NF3/m-HfO2(-111) adsorption system, fluorinated surface with 18.3 fluorine atoms/nm², adsorbed as the whole molecule, 0.76 per square nanometre
functional: r²SCAN+rVV10
remark: the surface is metastable, as it has a lower form
slab deformation energy: 0.03 eV
adsorbate deformation energy: 0.01 eV
interaction energy (E_int) of the distorted fragments, adsorbate and surface: -0.38 eV
Ec^nl contribution to E_ads: -0.22 eV
adsorption-induced change in zero-point energy: 0.03 eV
largest harmonic wavenumber of the adsorbed species: 1068 cm-1

the reaction CH3NH2* → CH3NH* + H* on Ni/Si-terminated NiSi(111)
functional: harmonic transition-state theory on rev-vdW-DF2
remark: this method missed its lab check on barriers
decadic logarithm of the forward rate coefficient in s⁻¹ at 200 °C: 6.4
decadic logarithm of the forward rate coefficient in s⁻¹ at 300 °C: 7.6
decadic logarithm of the forward rate coefficient in s⁻¹ at 400 °C: 8.4
log10 of the reverse rate coefficient in s⁻¹ per surface site at 300 °C, for unit coverages of the reacting species: 2.4
log10 of the probability of reaction per surface impingement from the gas at 300 °C: 0.0

Nb2CP (P63/mmc), r2SCAN structure
functional: LAK + Boltzmann transport with a constant mean free path
remark: the same calculation in r2SCAN missed its lab check
295 K ordinary Hall coeff. (low field, B along a, − for electrons, + for holes): -1.23 ×10⁻¹⁰ m³/C
ordinary Hall resistivity per unit field ρH/B at 295 K for weak B along c (negative for electron-like conduction): -1.28 ×10⁻¹⁰ m³/C
ordinary RH at 295 K (low-field limit, directional average, negative if electron-like): -1.25 ×10⁻¹⁰ m³/C

non-crystalline Al2O3 with 7.2 surface OH groups per square nanometer, bis(ethylbenzene)molybdenum adsorbed on a full inhibitor layer of aniline (bound by aniline + OH* → C6H6N* + H2O; 4.5 per nm²), less one molecule per cell,, surface cell area 1.11 nm²
functional: r²SCAN+rVV10
remark: not checked against measurements; one patch of a glass that a learned potential made; the slab has a lower form
molecular ΔE_ads (negative for binding): -0.88 eV

Si(110), with one H on each top Si atom, then modified (added H: 4.8 per nm²), recoil ejection of SiH3 from the surface, T = 0 K, supercell area 1.25 nm², outward normal recoil of the whole SiH3 species, with its Si atom 0.97 Å deeper than the topmost atom and 1 Si–Si bond to the surface
functional: DFT (r2SCAN)
length of its Si-Si bond to the surface (before the kick): 2.35 Å
mean Si-H bond length within the group (before the kick): 1.49 Å
net charge of the group from Bader analysis before the impulse: 0.09 e

amorphous-phase SiO2, reaction Si-O + CH3OH → Si-OCH3 + H-O of one molecule with one Si-O bond, in the product state after cleavage of one typical Si–O bond (length 1.61 Å, Si–O–Si angle 158°, Si center bound to 4 O, departing O to 2 Si)
functional: r²SCAN+rVV10
remark: a learned potential made the glass
interatomic distance from the attacked Si center to the leaving-group O: 3.24 angstrom
Si–O_mol distance at the attacked Si: 1.62 angstrom
d(O_molecule–H_transferred): 2.13 angstrom
distance between the leaving O and the transferred H: 0.96 angstrom

a free-standing (112) film of 5 cation layers cut from tetragonal (P42/nmc) ZrO2, indexed on a 3.6 × 3.6 × 5.2 Å cell, bare, held to its symmetry
functional: r²SCAN+rVV10
remark: this method missed its lab check; keeps its phase only while its symmetry is held
percent change in the distance between cation planes 1 and 2 with respect to the bulk (counting inward from each surface and averaging the two): -18.9 %
percent change in the distance between cation planes 2 and 3 with respect to the bulk (counting inward from each surface and averaging the two): 6.8 %

amorphous InGaZnO4, Ga atom (neighbours O at 1.79, 1.80 and 1.90 Å; H at 1.62 Å; nearest metal Zn at 3.00 Å; 1.62 Å from the defect) at an O vacancy holding two H (charge 0; as two H on metals; the missing O was bonded to 2 Ga and 1 Zn; nearest metals Ga at 1.7 Å, Ga at 1.9 Å, Zn at 2.0 Å, Zn at 3.8 Å and In at 3.9 Å)
functional: LAK ΔSCF on r²SCAN geometries
remark: not checked against measurements; a learned potential made the glass
Ga 2p binding energy relative to the average for gallium in the defect-free film: 0.17 eV

a-InGaZnO (In:Ga:Zn = 2:1:2), O atom (bonded to 2 In and 1 Zn; 3.35 Å from the defect) at interstitial H (charge -1; as H on metal; nearest metals Zn at 1.7 Å, Zn at 1.7 Å, In at 2.7 Å, In at 3.2 Å and Zn at 3.4 Å)
functional: DFT (r2SCAN)
remark: such values missed their lab check; a learned potential made the glass; usually not the lowest form at this charge
NQCC C_Q for ¹⁷O: 4.35 MHz
ηQ: 0.70

the gas-phase dissociative electron attachment e⁻ + FeCl(CO)4 → FeCl(CO)3⁻ + CO
functional: B2GP-PLYP-D3(BJ)//ωB97X-D3(BJ)
remark: not checked against measurements; the double hybrid and the other functionals disagree; spin-contaminated
thermochemical threshold at 0 K: -0.73 eV

non-crystalline Ga-Zn oxide of metal composition Ga:Zn = 5:1, Ga atom (bonded to 4 O; 3.43 Å from the defect) at an O vacancy holding two H (charge 0; as two H on metals; the missing O was bonded to 3 Ga; nearest metals Ga at 1.6 Å, Ga at 2.0 Å, Ga at 2.1 Å, Ga at 3.5 Å and Ga at 3.5 Å)
functional: DFT (r2SCAN)
remark: such values missed their lab check; a learned potential made the glass
⁷¹Ga C_Q: -21.9 MHz
ηQ: 0.33

cubic rocksalt (B1) Ga0.75Sc0.25N with 8.33% aluminum substitution on the cation sublattice, zero pressure, one Ga32Sc12Al4N48 SQS
functional: r²SCAN+rVV10
effective coordination number around Ga: 5.9
mean bond length around Ga: 2.121 angstrom
effective coordination number around Sc: 6.0
mean bond length around Sc: 2.188 angstrom
effective coordination number around Al: 6.0
mean bond length around Al: 2.075 angstrom